Computed values

Task: estimate the PET-OMat-S (machine-learned potential) result for AlNiCo2 (C2/m).
Answer: formation energy from the elements -0.21 eV atom⁻¹

Q: What does MACE-MPA-0 (machine-learned potential) give for L10-ordered GaMn?
A: The formation energy from the elements is -0.16 eV atom⁻¹.

Task: estimate the PBE result for SnHfSr2O6 (I4/m) (remark: doubtful: it includes the strain energy of another functional's geometry).
Answer: formation energy from the elements -2.74 eV atom⁻¹

Q: What does RPBE give for CoRhLu (Imma) (remark: doubtful: it includes the strain energy of another functional's geometry)?
A: The formation energy from the elements is -0.45 eV atom⁻¹.

When CuCl (F-43m) is measured, the formation enthalpy is -137.2 kJ/mol.
Task: estimate the PBE+D3(BJ) result for β-CuCl.
Answer: formation energy from the elements -0.40 eV atom⁻¹

Q: What does PBE+U give for Eu2Hg6Zn3 (R-3c)?
A: The formation energy from the elements is -0.26 eV atom⁻¹.

Task: estimate the PBEsol result for FeSrNO2 (P4/mmm) (remark: doubtful: it includes the strain energy of another functional's geometry).
Answer: formation energy from the elements -1.32 eV atom⁻¹

Q: What does PBE give for TlCsGe2Cl6 (P4/mmm) (remark: doubtful: it includes the strain energy of another functional's geometry)?
A: The formation energy from the elements is -1.14 eV atom⁻¹.